| Compound | Case | Method | Remark | Size of the change in the vacuum-level discontinuity caused by doping [eV] |
|---|---|---|---|---|
| a free-standing (-111) film of 6 cation layers cut from monoclinic (P21/c) ZrO2 | with 2 H2O taken up on each face, doped with 1 Al for Zr and 1 interstitial H per 44 Å² cell, dopants in the middle layers | PBEsol on r2SCAN+rVV10 geometries | not checked against measurements; sensitive to the arrangement of H | 0.23 |